LaOH (11-20) surface (R-3m), 8.0 Å film by HISS => theoretical lowest direct band-gap energy E_dir 4.294 eV
CdPb3Te4 (11-20) surface (R-3m), 9.0 Å film by PBEsol => E_vac − E_CBM 4.00 eV
ZnCd4Te5 (I-4) by LDA => electron band mass 0.05 mₑ
chalcopyrite SnMgAs2 (I-42d) by PET-OMAD-S (machine-learned potential) => bulk modulus K 49 GPa
Sn2SiGe3Se12 (P1) by HSE06 => ρ 4.498 g/cm³, mean nearest-neighbour (NN) spacing 2.356 Å, a 6.290 Å, b-axis lattice constant 9.644 Å, c-axis lattice parameter 9.660 Å, mean bond length at the Ge site for 4-fold coordination 2.368 Å
AlPt5 (100) surface (C2/m), 17.2 Å film by r2SCAN => density of electronic states g(E) within roughly 0.2 eV on either side of the Fermi level 0.771 states/eV per atom
Ti2TaSi6 (C222) by r²SCAN+D3(BJ) => cell volume per atom 13.9 Å³ per atom
GaCuLaMg (F-43m), neutral gallium vacancy, 32-atom cell, from the pure elements by optPBE-vdW (remark: doubtful: it includes the strain energy of another functional's geometry) => energy of formation 1.03 eV
Zn3CuNb2 (P63/mmc), substitutional lithium impurity at the zinc site, 1 in 18 by PBEsol => density of electronic states g(E) within roughly 0.4 eV on either side of the Fermi level 0.867 states/eV per atom
SiN2 (Pa-3), (110) surface, 6.3 Å film by non-SCC DFTB (tight binding) => surface energy γ -0.54 J m⁻²
HfMoGa6 (P4/mmm), neutral Hf-on-Ga antisite (next to 8 Ga and 4 Hf), 32-atom cell by r2SCAN => average displacement of first-nearest-neighbor atoms away from the defect site 0.028 Å, displacement d_max of the most displaced host atom 0.133 Å
hexagonal disodium carbonate by r2SCAN => theoretical bandgap 3.98 eV
AlCu2BS4 (C2) by B3PW91 => E_onset (α = 10 μm⁻¹) 4.398 eV, optical reflectivity at a wavelength of 589 nm 18.79 %, refractive index at 589 nm 2.530, imaginary refractive index (589 nm) 0.000, refractive index at 193 nm 2.480, imaginary refractive index (193 nm) 1.401
MgPtPd2 (P4/mmm) by HLE17 => density of electronic states g(E) within roughly 0.4 eV on either side of the Fermi level 0.680 states/eV per atom
InBP2 (R3m) by PET-MAD-S 1.6 (machine-learned potential) => lowest optical-branch frequency at the BZ center (negative for an imaginary mode) 42.04 cm-1
TiCoNiCu (Pmmm), Au substituting for Ni, 1 in 8 by PBEsol => substitution energy 0.89 eV
VHf2S6 (R-3), ultrathin sheet, 1 layer by r²SCAN+rVV10 => WF 6.34 eV
HfNb2MoC4 (C2/m), (010) surface, 6.3 Å film by MACE-MPA-0 (machine-learned potential) => surface energy γ 2.53 J m⁻²
SnHfO4 (I-4m2), substitutional indium impurity at the hafnium site, 1 in 5 by PBEsol => net spin magnetization integrated over the cell 1 Bohr magnetons, maximum atom-resolved spin moment 0.121 Bohr magnetons
MgAg2SiSSe3 (Cm), (010) surface, 4.1 Å film by r2SCAN => surface energy γ 0.41 J m⁻²
Ag2MgGeO4 (I-4), substitutional gallium impurity at the magnesium site, 1 in 4 by PBEsol => theoretical energy of the lowest unoccupied state relative to the highest occupied state 0.000 eV
Zn5S2Te3 (I-4m2), (100) surface, 4.1 Å film by PBEsol => ionization potential 5.10 eV
GaCu2Y2 (010) surface (C2/c), 5.4 Å film by r²SCAN+SOC => density of electronic states g(E) within roughly 0.2 eV on either side of the Fermi level 0.889 states/eV per atom
CuFeO3 (0001) surface (R-3), 13.6 Å film by r2SCAN (remark: not the ground state) => maximum atom-resolved spin moment 1.995 Bohr magnetons
La2Al2SiGeO10 (C2) by PBEsol => largest normal-mode wavenumber at the simulation cell's Brillouin-zone center 901.4 cm-1
Al2AuTi3 (100) surface (Cmmm), 7.8 Å film by HSE06 => theoretical bandgap 0.00 eV
Al4Au2YSi (P4/nmm), neutral silicon on the gold site (5-fold site), 32-atom cell by HSE03 => density of electronic states g(E) within roughly 0.4 eV on either side of the Fermi level 0.253 states/eV per atom
RuTi2 (010) surface (Cmcm), 13.2 Å film by vdW-DF-cx => WF 4.54 eV
VRuIrGa (F-43m) by PBEsol (remark: without LO-TO splitting) => highest Γ-point phonon frequency 225 cm-1
Ru3Ta2 (110) surface (I4/mmm), 4.5 Å film by PBEsol => surface energy γ 2.41 J m⁻²
Ca4Sr4Ba (I4/mmm), substitutional potassium impurity at the strontium site, 1 in 12 by PBEsol => substitution energy 0.46 eV
Ga3ZnCa (100) surface (I-4m2), 4.2 Å film by HSE06 => theoretical bandgap 0.00 eV